Calculated properties

r2SCAN+D3(BJ) run on SbOBr3 in C2/m finished: mean Sb-site bond distance (CN = 3) = 2.081 angstrom